AlCaAsO (No. 186); r2SCAN meta-GGA; calculated smallest direct gap 2.964 eV
Al₅Mg (No. 187); r2SCAN meta-GGA; lattice constant a 2.869 Å; lattice constant c 14.19 Å; density 2.614 g/cm³; mean distance to the nearest neighbour 2.842 Å